First-principles data

With PBE, we obtain for CoCuAl2 (P4/mmm) a bulk modulus B$_0$ of 142 GPa.
With LDA, we obtain for a 2D slab of zirconium pentatelluride (Cmcm) (thickness of 2 layers) a vacuum work function of 4.6 eV.